Calculated properties

compound; symmetry; system; functional; remark; result
amorphous TiO2 with 4.1 OH per nm²; -; inhibitor layer of 3-hexyne (bound by hexyne + H* → C6H11*), 1.46 nm² cell, 0.7 molecules per nm²; r²SCAN+rVV10; "one patch of a glass that a learned potential made; sensitive to the site"; "average carbon–oxygen distance for the bonds that attach the adsorbate to the surface 1.36 Å; average Bader charge on each molecule's largest adsorbed fragment 0.69 e; change in the surface-normal dipole moment per cell compared with the uninhibited surface, positive if its positive end is on the vacuum side 0.12 e Å"
reaction CH3C(O)O* + O* → CH2C(O)O* + OH* on the Ir(111) surface; -; -; rev-vdW-DF2; -; "r(C···H) of the scissile bond in the transition structure 2.17 Å; forming H-O bond distance at the TS 1.00 Å; modulus of the imaginary harmonic frequency of the transition structure on a rigid slab 69 cm^-1; net Bader charge of the adsorbate at the transition state -1.20 e; ZPE(TS) − ZPE(reactant state) -0.08 eV"
baddeleyite-type hafnium(IV) oxide; -; substitutional Si on the Hf site (SiHf), charge +1, spin 1/2, about C1 symmetry, nucleus: O with 1 Si at 1.79 Å and 2 Hf at 2.39 to 2.51 Å, 2.19 Å from the atom with the most spin; r²SCAN on HSE06 geometries; in a test radical the isotropic part was over 25% off the all-electron value; "a_iso(¹⁷O) -78.3 MHz; ¹⁷O dipolar hyperfine coupling T (A∥ = a_iso + 2T) -69.6 MHz"
non-crystalline In–Ga–Zn oxide with [In]:[Ga]:[Zn] = 3:1:2; -; O atom (bonded to 2 Ga and 1 Zn at 1.88 to 2.07 Å), defect-free, quenched sample 4; r²SCAN with semicore states; "such values missed their lab check; a learned potential made the glass"; C_Q(¹⁷O) 4.10 MHz
clean Mo(110); -; "reaction MoO2(acac)2 → C10H13MoO6* + H* (by C-H scission; MoO2(acac)2 = bis(acetylacetonato)dioxomolybdenum) at a full inhibitor layer of (dimethylamino)trimethylsilane (bound by SiMe3(NMe2) → SiC5H14N* + ½ H2; 2.0 per nm²), 1.54 nm² cell, gas at 10 Pa"; transition-state theory on optB88-vdW//r²SCAN+rVV10; "not checked against measurements; a higher saddle may lie on the way; an unconfirmed saddle; the inhibitors move aside, over an unknown barrier; with estimated vibrations"; "Arrhenius activation energy for reaction from the adsorbed state (250 °C) 0.45 eV; log k (base 10, k in s⁻¹) for the surface reaction from the adsorbed state at 250 °C 8.8; base-10 logarithm of the reverse rate coefficient in s⁻¹ at 250 °C -5.8; log10 of the reaction probability at 250 °C 0.0"
Ru2Si; Pnma, orthorhombic; vacancy on the Si sublattice (VSi); RPBE + transition-state theory with r²SCAN vibrations; "the same calculation in r2SCAN missed its lab check on diffusion in compounds; its lowest form is Ru vacancy plus Ru on Si's site"; log₁₀ of the defect's own diffusivity parallel to a (cm²/s, not multiplied by defect concentration) at 300 °C -22.9
one Co adatom on freestanding intact graphene with the in-plane lattice expanded by 6% biaxially; -; where it lands; r²SCAN+rVV10; the spin state depends on the k-mesh; "Hirshfeld moment on Co 1.35 μ_B; total magnetisation 1 μ_B"
InCp adsorbed on hydroxylated bixbyite In2O3(111), with 3.4 bridging OH per nm²; -; coverage 0.56 per nm², intact; ωB97M-V//r²SCAN+rVV10; not checked against measurements; adsorption energy, negative when adsorption is favourable -1.04 eV
non-crystalline In–Ga–Zn oxide with [In]:[Ga]:[Zn] = 1:1:2; -; Zn atom (bonded to 4 O at 1.95 to 2.17 Å), defect-free, quenched sample 4; LAK on r²SCAN geometries; "such values missed their lab check; a learned potential made the glass"; C_Q(⁶⁷Zn) 24.1 MHz
H adatom on Si/Ti-terminated Ti5Si3(0001); -; -; rev-vdW-DF2; the program warned about an electronic state; shortest interfacial H–Ti bond, adsorbate H to surface Ti 1.95 Å
gas-phase reaction SiHMe3 + H2O → SiMe3(OH) + H2; -; -; r²SCAN-D4//PBE0-D3(BJ); -; enthalpy of reaction at 298 K -95.7 kJ/mol
amorphous In-Ga-Zn oxide (In:Ga:Zn = 2:1:2); -; "Zn atom (bonded to 4 O; to 5 O without the defect; 3.84 Å from the defect) at an O vacancy (charge 0; the missing O was bonded to 1 In and 2 Ga; nearest metals Ga at 1.6 Å, Ga at 1.6 Å, In at 2.7 Å, Ga at 3.2 Å and Zn at 3.3 Å)"; LAK on r²SCAN geometries; "such values missed their lab check; a learned potential made the glass"; C_Q(⁶⁷Zn) 15.6 MHz
adsorbed layer of I atoms on Si-terminated C54-TiSi2(111); -; 1.36 nm² cell; rev-vdW-DF2; "not checked against measurements; the surface itself rearranges; at best metastable in rev-vdW-DF2"; mean reaction energy per adsorbate for forming the adlayer from I2(g), at 8.8 nm⁻² -0.91 eV
interstitial B in a stack of amorphous Al2O3 between Mo(110) electrodes with 6.2 more O per nm²; -; 1.2 Å from the electrode's outer plane at interface 1, 8.9×10¹³ per cm²; r²SCAN; one site in one model; "ΔN_Bader of the electrode due to the defect (positive for electrons gained) 0.26; shortest bond length of the B atom, to O 1.37 Å; net Bader charge of the B atom 0.36 e"
the reaction BH3* → BH2* + H* on Rh(111) precovered with 23.8 B per nm²; -; 1.01 nm² cell; harmonic transition-state theory on RPBE//rev-vdW-DF2; "the surface itself rearranges; the layer rearranges into a lower form than its reference; an adsorbed state may be short-lived; the layer has a lower arrangement that the search missed; counts from the reactant's rearranged layer; the top may be too high, as its layer is in a higher form than the reactant's"; "log10 k_f(200 °C) in s⁻¹ 8.5; log10 k_f(300 °C) in s⁻¹ 9.2; log10 k_f(400 °C) in s⁻¹ 9.8; log10(k_rev/s⁻¹) at 300 °C, per site at unit coverages 9.9"
TiHCl3 adsorbed on Al-terminated γ-TiAl(110); -; -; rev-vdW-DF2; -; "minimum Ti(ads)-Ti(surf) bond distance 2.72 Å; shortest interfacial Ti–Al bond, adsorbate Ti to surface Al 2.80 Å; shortest interfacial Cl–Al bond, adsorbate Cl to surface Al 2.33 Å; shortest interfacial H–Al bond, adsorbate H to surface Al 1.73 Å; longest intra-adsorbate Ti-Cl bond length 2.48 Å; internal Ti-H bond length of the adsorbate 1.85 Å"
wurtzite Zn0.67Mg0.33O with 2.08% of the anions replaced by S; -; stress-free, one quasi-random Zn32Mg16O47S cell, single domain; r²SCAN+rVV10; not checked against measurements; "piezoelectric coefficient e33 1.46 C/m²; piezoelectric coefficient e31 -0.65 C/m²; piezoelectric coefficient e15 -0.48 C/m²; effective thin-film piezoelectric coefficient e31,f -1.46 C/m²"
HO2⁻ binding to [Ga(HO2)2(H2O)4]⁺ in water to give [Ga(HO2)3(H2O)2] with release of 2 H2O; -; ligand, in any protonation state: peroxide; ωB97M-V/SMD//B3LYP-D4 with 12 explicit outer waters; "this method missed its lab check; the method's mean absolute error on like measurements is 1.8 log units"; "log10 of the stability constant at 25 °C 1.3; standard reaction Gibbs energy at 25 °C -7.6 kJ/mol"
tungsten silicide; I4/mmm, tetragonal; substitutional Ge on the W site (GeW); r²SCAN + defect scattering theory; "not checked against measurements; only the initial slope, as a whole at.% may add far less; may not be converged with the cell's size"; "direction-averaged residual resistivity per atomic percent in the dilute limit 183 μΩ cm per at.%; a-axis residual resistivity per atomic percent in the dilute limit 249 μΩ cm per at.%; dilute-limit defect resistivity per at.% for current along c 50.1 μΩ cm per at.%"
the gas-phase dissociation SiMe3(OAc)⁺ → SiMe2(OAc) + CH3⁺; -; -; ωB97M-V//ωB97X-D3(BJ); not checked against measurements; 0 K dissociation energy 4.78 eV
OH-terminated amorphous Al2O3 (7.2 OH nm⁻²); -; Al atom (bonded to 3 C, and to O of the surface) of intact adsorbed AlMe3, coverage 0.90 per nm²; HSE06 ΔSCF on r²SCAN+rVV10 geometries; "not checked against measurements; one small patch, and a learned potential made the glass; the surface is metastable, as it has a lower form; at best metastable, as a reacted form is lower; a bond of the surface opens"; binding-energy shift ΔE_B of the Al 2p3/2 level relative to Al with 3 C neighbors in gaseous Me3Al -2.38 eV
(Al, Ta) co-doped rutile TiO2 with 1 Al and 1 Ta on Ti sites in 8 formula units; -; lowest arrangement found, (110) film at +2% biaxial strain, space group P1, the ideal rutile cell's axes a ≤ b, single domain at 0 K and fixed strain; r²SCAN+rVV10 with PBEsol's Born charges and ε∞; "this method missed its lab check; for one orientation of the dopants; seems to include a switch that may be irreversible; the cell is polar, so this may be a frozen ferroelectric's response; undoped rutile TiO2 comes out much too soft"; "effective out-of-plane k value over ±1 MV/cm 162; out-of-plane induced polarization at 1 MV/cm (stiffer sense) 10.54 μC cm⁻²; capacitive energy density at 1 MV/cm (E ⊥ film plane, stiffer bias direction) 4.77 J/cm³"
intermediate in the aqueous cleavage of the Si-O bond of Si(CH(CH3)2)(OH)2-OSiH3 (a cluster model of a low-k film or a silane's monolayer) by HF2⁻; -; "3 further explicit waters, etchant at 1 mol/L, associative path; at this point: adduct"; B3LYP-D4/C-PCM; -; "length of the Si–O bond to the leaving group 1.732 Å; Si–F bond distance (new bond) 1.849 Å; ∠(new bond, bond to LG) 172 degrees"
monoclinic zirconium(IV) oxide; -; substitutional Cd on the Zr site (CdZr), with the pure elements as reservoirs; r²SCAN with HSE06 band edges; not checked against measurements; "formation energy (E_F = E_g/2) 8.29 eV; equilibrium charge state for a mid-gap Fermi level -2 e"